{"compound": "delta′-NbN", "space_group": "P63/mmc", "system": "(11-20) surface, 7.5 Å film", "method": "r2SCAN+D3(BJ)", "electronic density of states near the Fermi level (within about 0.2 eV) [states/eV per atom]": 0.378}
{"compound": "orthorhombic cobalt nickel germanide (CoNiGe2)", "space_group": "Pmc21, orthorhombic", "method": "LDA", "electronic density of states near the Fermi level (within about 0.2 eV) [states/eV per atom]": 0.356}
{"compound": "ζ-diiron nitride(001) surface", "system": "4.7 Å slab", "method": "PBEsol", "electronic density of states near the Fermi level (within about 0.2 eV) [states/eV per atom]": 1.061, "electron spin polarization in an energy window around EF [%]": -39.27, "maximum local spin moment [μB]": 2.382}
{"compound": "tetragonal intermetallic RuPdZnPb(110) surface", "space_group": "P4mm, tetragonal", "system": "4.6 Å slab", "method": "rev-vdW-DF2", "remark": "doubtful", "electronic density of states near the Fermi level (within about 0.2 eV) [states/eV per atom]": 0.458}
{"compound": "trigonal Co2GeNiSi(11-20) surface", "space_group": "P3m1, trigonal", "system": "3.8 Å slab", "method": "PBEsol", "electronic density of states near the Fermi level (within about 0.2 eV) [states/eV per atom]": 1.047}
{"compound": "monoclinic S2SiSnTe2", "space_group": "Pm, monoclinic", "system": "two-dimensional structure, thickness of 2 layers", "method": "PBE+D3(BJ)", "electronic density of states near the Fermi level (within about 0.2 eV) [states/eV per atom]": 0.362}
{"compound": "tetragonal intermetallic Fe2CoPd(110) surface", "space_group": "P4/mmm, tetragonal", "system": "7.8 Å slab", "method": "LDA", "electronic density of states near the Fermi level (within about 0.2 eV) [states/eV per atom]": 0.974, "electron spin polarization in an energy window around EF [%]": -57.28, "maximum local spin moment [μB]": 2.882}
{"compound": "tetragonal tungsten disilicide(001) surface", "space_group": "I4/mmm, tetragonal", "system": "3.9 Å slab", "method": "WC", "electronic density of states near the Fermi level (within about 0.2 eV) [states/eV per atom]": 1.146}